Simulation summary

Calculations on Zn2SbTi3O8 (space group R-3m) (+1% biaxial strain in the (10-10) plane) with HSE yield a mean density of states in a window of roughly ±0.4 eV centred on E<sub>F</sub> of 0.202 states/eV per atom.
Calculations on Cu3ZnAl2 (space group Imma) (-3.6% biaxial strain in the (001) plane) with r²SCAN (remark: doubtful: the k-mesh, or the interpolation on it, may be too coarse) yield a mean density of states in a window of roughly ±0.4 eV centred on E<sub>F</sub> of 0.170 states/eV per atom.
Calculations on Cr2Co8In5Ga (space group I4/mmm) with PBEsol+SOC yield a mean density of states in a window of roughly ±0.4 eV centred on E<sub>F</sub> of 0.934 states/eV per atom, a max. atomic spin moment m<sub>s</sub> of 1.502 μB and a max. abs. orbital moment on a single atom of 0.037 μB.
Calculations on MgIr<sub>2</sub>O<sub>6</sub> (space group P4<sub>2</sub>/mnm) with GGA-PBEsol yield a mean density of states in a window of roughly ±0.4 eV centred on E<sub>F</sub> of 0.514 states/eV per atom.
Calculations on Al<sub>8</sub>N<sub>2</sub>P<sub>4</sub>SbAs (space group Fmm2) (+4.5% [001] uniaxial strain) with r²SCAN yield a mean density of states in a window of roughly ±0.4 eV centred on E<sub>F</sub> of 0.063 states/eV per atom, a strain-induced change in total energy of 9.823 meV per atom and a uniaxial normal stress (compression negative) of 3.923 GPa.
With GGA-PBEsol, we obtain for W2Co4CuNi (space group P4/nmm) (on the lattice of W2Rh4CuNi) a mean density of states in a window of roughly ±0.4 eV centred on E<sub>F</sub> of 1.190 states/eV per atom, a spin polarisation of the electronic states near the Fermi level of -7.86 % and a max. atomic spin moment m<sub>s</sub> of 0.283 μB.
With r²SCAN, we obtain for Ba<sub>3</sub>Ce<sub>4</sub>O<sub>9</sub> (space group R3) a mean density of states in a window of roughly ±0.4 eV centred on E<sub>F</sub> of 0.417 states/eV per atom, a spin polarisation of the electronic states near the Fermi level of 96.23 % and a max. atomic spin moment m<sub>s</sub> of 0.939 μB.
With GGA-PBEsol, we obtain for SrCaPd<sub>2</sub>CuGe<sub>3</sub> (space group P1) (+1% [001] uniaxial strain) a mean density of states in a window of roughly ±0.4 eV centred on E<sub>F</sub> of 0.567 states/eV per atom, a strain-induced change in total energy of 0.290 meV per atom and a uniaxial normal stress (compression negative) of 0.534 GPa.
Calculations on SiSbTe3 (space group Cm) (Cm order with 63% unlike pairs) with rev-vdW-DF2 yield a mean density of states in a window of roughly ±0.4 eV centred on E<sub>F</sub> of 0.395 states/eV per atom and a relative energy taking the Cm atomic ordering with 33% unlike-species pairs as zero of -5.758 meV per atom.
With r2SCAN-L, we obtain for Pd<sub>2</sub>Ni (space group Pnma) (spin-paired calculation) a mean density of states in a window of roughly ±0.4 eV centred on E<sub>F</sub> of 2.019 states/eV per atom.
With GAM, we obtain for ZrMoSi (space group Pnma) (+2% biaxial strain in the (100) plane) a mean density of states in a window of roughly ±0.4 eV centred on E<sub>F</sub> of 0.492 states/eV per atom, a strain-induced change in total energy of 14.59 meV per atom and a direction-averaged in-plane stress σ<sub>ip</sub> (positive for tension) of 7.602 GPa.
Calculations on Nb3WPt4Si4 (space group Pm) with WC yield a mean density of states in a window of roughly ±0.4 eV centred on E<sub>F</sub> of 0.552 states/eV per atom.
With r²SCAN, we obtain for Mn<sub>2</sub>CoSi<sub>3</sub> (space group Cmmm) a mean density of states in a window of roughly ±0.4 eV centred on E<sub>F</sub> of 0.361 states/eV per atom and a max. atomic spin moment m<sub>s</sub> of 2.208 μB.
With r²SCAN, we obtain for Sn2AsTeSe3 (space group C2) a mean density of states in a window of roughly ±0.4 eV centred on E<sub>F</sub> of 0.309 states/eV per atom.
Calculations on CoAuCu<sub>4</sub>Sn<sub>6</sub> (space group P-3m1) (P = 5 GPa) with GGA-PBEsol yield a mean density of states in a window of roughly ±0.4 eV centred on E<sub>F</sub> of 0.400 states/eV per atom.
Calculations on AlB2-type yttrium diboride with PBEsol+SOC yield a mean density of states in a window of roughly ±0.4 eV centred on E<sub>F</sub> of 0.355 states/eV per atom.
With r2SCAN+D3(BJ), we obtain for VPtSe2Te2 (space group Cm) (spins 120° spiral) a mean density of states in a window of roughly ±0.4 eV centred on E<sub>F</sub> of 0.361 states/eV per atom, a max. atomic spin moment m<sub>s</sub> of 1.089 μB and an energy with respect to the calculation started from parallel spins of 50.33 meV per V atom.
Calculations on GeSn<sub>11</sub> (space group P31m) (applied [0001]–[1-100] shear of +1.5%) with GGA-PBEsol yield a mean density of states in a window of roughly ±0.4 eV centred on E<sub>F</sub> of 0.099 states/eV per atom, a strain-induced change in total energy of 0.441 meV per atom and a stress in shear of 0.279 GPa.
Calculations on Sc<sub>2</sub>Co<sub>3</sub>Ir<sub>3</sub>B<sub>4</sub> (space group P6/mmm) with GGA-PBEsol yield a mean density of states in a window of roughly ±0.4 eV centred on E<sub>F</sub> of 0.547 states/eV per atom and a max. atomic spin moment m<sub>s</sub> of 0.000 μB.
With r²SCAN, we obtain for CuVO<sub>3</sub> (space group Im-3) ((111) in-plane biaxial strain of +0.8%) a mean density of states in a window of roughly ±0.4 eV centred on E<sub>F</sub> of 0.508 states/eV per atom, a strain-induced change in total energy of 1.246 meV per atom and a direction-averaged in-plane stress σ<sub>ip</sub> (positive for tension) of 2.946 GPa.
Calculations on Ni<sub>7</sub>PtAl<sub>4</sub> (space group Pm) with HSE yield a mean density of states in a window of roughly ±0.4 eV centred on E<sub>F</sub> of 0.360 states/eV per atom.
Calculations on Zn6STe5 (space group C2/m) with r²SCAN yield a mean density of states in a window of roughly ±0.4 eV centred on E<sub>F</sub> of 0.258 states/eV per atom.
Calculations on Pt<sub>5</sub>SSe<sub>4</sub>Te<sub>5</sub> (space group P3m1) with rev-vdW-DF2 yield a mean density of states in a window of roughly ±0.4 eV centred on E<sub>F</sub> of 0.385 states/eV per atom.
Calculations on Ti<sub>2</sub>Se<sub>3</sub>Te (space group P-6m2) with HSE06+D3(BJ) yield a mean density of states in a window of roughly ±0.4 eV centred on E<sub>F</sub> of 0.270 states/eV per atom.